DFT results

When ordered Sr0.5Ca0.5Y2S4 (space group R3m, #160) is calculated with DD-PBE0, the calculated widest band gap in the vicinity of the Fermi level is 3.965 eV and the calculated gap between the highest occupied and lowest unoccupied levels is 3.965 eV. When a free-standing 2D crystal of Nb2PdS2Se4 (space group C2/m, #12) (2 layers) is calculated with DFT (r2SCAN), the workfunction is 5.44 eV. We ran rMS-RPBEl on the (110) facet of NbPdZn2 (space group P4/mmm, #123) (4.1 Å film) (remark: doubtful) and found that its DOS near EF (about ±0.2 eV) is 0.686 states/eV per atom. When Au3Co2Hf3 (space group P-62m, #189) is calculated with SOGGA, the DOS near EF (about ±0.4 eV) is 0.649 states/eV per atom. We ran r2SCAN+D3(BJ)-ATM on a neutral Br vacancy (12-fold site) in layered antiperovskite Li7O2Br3 (space group I4/mmm) (24-atom cell) and found that its total spin magnetic moment of the cell is 1 Bohr magnetons and its largest single-site spin moment (m_max) is 0.035 Bohr magnetons. We ran DFT (PBEsol) on Ta incorporated on the Ti sublattice (TaTi) in B11 AgTi (1 in 16) and found that its DOS near EF (about ±0.4 eV) is 0.621 states/eV per atom. When a neutral Ti vacancy (VTi) (site 2 of 3) in ordered Zr0.25Ti0.75Sb0.5P0.5 (space group P3m1, #156) (32-atom cell, from the pure elements) is calculated with DFT (r2SCAN), the formation energy E_f is 3.10 eV. We ran DFT (PBEsol) on the (100) facet of Ag2Pd5Sc (space group I4/mmm, #139) (9.9 Å film) and found that its workfunction is 4.66 eV. We ran PET-OMAD-S (machine-learned potential) on Zn substituting for Cu (5-fold site) in Sr2Cu3InSn4 (space group P-4m2) (1 in 12) and found that its substitution energy E_sub is -0.01 eV. When the (001) facet of BaMgS2 (space group Pnma, #62) (20.7 Å film) is calculated with hybrid DFT (HSE06), the surface energy σ is 0.57 J m⁻². We ran DFT (PBEsol) on the (001) facet of Br6K2V (space group C2/m, #12) (11.8 Å film) and found that its magnetic moment per atom is 0.11 μB/atom. When Ag7In3 (space group P-1, #2) is calculated with HISS, the DOS near EF (about ±0.4 eV) is 0.239 states/eV per atom. We ran MACE-MPA-0 (machine-learned potential) on a neutral Ga vacancy (VGa) (next to 2 As and 2 Sb) in ordered In0.25Ga0.75As0.75Sb0.25 (space group Amm2, #38) (32-atom cell, from the pure elements) and found that its formation energy E_f is 1.51 eV. When Sn substituting for Ni in B2 NiAl (space group Pm-3m) (1 in 16) is calculated with DFT (PBEsol), the substitution energy E_sub is 3.48 eV. When the (010) facet of Co3Ni6Pd (space group P21/m, #11) (5.2 Å film) is calculated with DFT (r2SCAN), the surface energy σ is 2.37 J m⁻². We ran hybrid DFT (HSE06) on Tl incorporated on the Hg sublattice (TlHg) in cinnabar-type mercury(II) oxide (1 in 12) (remark: doubtful: it includes the strain energy of another functional's geometry) and found that its substitution energy E_sub is 0.35 eV. When a neutral Cr vacancy in KCr4O8 (space group I4/m) (26-atom cell) is calculated with DFT (r2SCAN), the DOS near EF (about ±0.4 eV) is 0.240 states/eV per atom, the spin polarisation of the electronic states near the Fermi level is 100 %, the total spin magnetic moment of the cell is 12 Bohr magnetons and the largest single-site spin moment (m_max) is 1.925 Bohr magnetons. We ran r2SCAN+rVV10+SOC on ordered Ba0.5Sr0.5Sn0.5Ge0.5 (space group C2, #5) and found that its calculated band-gap energy is 0.00 eV. When the (010) surface of NiV2Se4 (space group C2/m) (5.0 Å film) is calculated with r2SCAN+rVV10 (remark: doubtful: it includes the strain energy of another functional's geometry), the surface energy σ is 0.67 J m⁻². When the (100) facet of CoYb3 (space group Pnma, #62) (3.6 Å film) is calculated with DFT (r2SCAN) (remark: doubtful), the DOS near EF (about ±0.2 eV) is 4.117 states/eV per atom and the spin polarisation of the electronic states near the Fermi level is -60.99 %. We ran PBEsol+DMFT on ordered HfNbS3.5Te0.5 (space group Cm, #8) and found that its largest paramagnetic-state d-shell local moment at long times is 0.270 Bohr magnetons and its largest instantaneous d-shell moment m_inst is 1.698 Bohr magnetons. When a neutral Co vacancy (VCo) in Co3CuNb2 (space group R-3m, #166) (24-atom cell, from the pure elements) is calculated with hybrid DFT (HSE06) (remark: doubtful: it includes the strain energy of another functional's geometry), the formation energy E_f is -6.86 eV. When ScBi3S6 (space group P21/m) is calculated with PET-OMAD-S+D3(BJ) (machine-learned potential), the cell volume per atom is 22.4 Å³ per atom. We ran MGGAC on BInN2 (space group I-42d, #122) and found that its electron effective mass is 0.33 m_0. When neutral antisite As on the Sb sublattice (AsSb) in ordered In0.25Al0.75As0.75Sb0.25 (space group P3m1, #156) (32-atom cell) is calculated with evGW0@PBEsol, the calculated widest band gap in the vicinity of the Fermi level is 1.208 eV and the calculated gap between the highest occupied and lowest unoccupied levels is 1.208 eV. We ran hybrid DFT (HSE06) on the (110) facet of RhTaZr2 (space group P4/mmm, #123) (9.3 Å film) and found that its workfunction is 4.13 eV. When the (11-20) facet of CrI6TlV (space group P312, #149) (7.1 Å film) is calculated with HISS, the calculated band-gap energy is 1.82 eV. We ran HISS on a neutral Ca vacancy in CaMg6Y2 (space group P-31m) (54-atom cell) and found that its DOS near EF (about ±0.4 eV) is 0.637 states/eV per atom. When a neutral Ge vacancy (VGe) (site 5 of 5) in CGe5Si6 (space group Pm, #6) (24-atom cell, from the pure elements) is calculated with MACE-MPA-0 (machine-learned potential), the formation energy E_f is 1.67 eV. When CaS5Sn2 (space group Pmmn, #59) is calculated with rVV10, the hole effective mass mh* harmonically averaged over directions is 0.511 m_0. We ran DFT (r2SCAN) on TlNO2 (space group P3121) (remark: doubtful) and found that its hole effective mass mh* harmonically averaged over directions is 1.567 m_0. We ran HSEsol on the (100) facet of CoCuLaP2 (space group I-4m2, #119) (3.9 Å film) (remark: doubtful: it includes the strain energy of another functional's geometry) and found that its surface energy σ is 1.25 J m⁻².